Crystal  Space group  Theory  K0 [GPa]
lithium hydrazinium fluoroberyllate  Pna2₁, no. 33  DFT (r2SCAN)  37
C₅H₆N₂O₄  C2/c, no. 15  r²SCAN+rVV10  16
bismuth nickel manganese oxide  C2/c, no. 15  r²SCAN+U  137
ordered ZrSe₁.₅S₀.₅  Pmn2₁, no. 31  r²SCAN+rVV10  34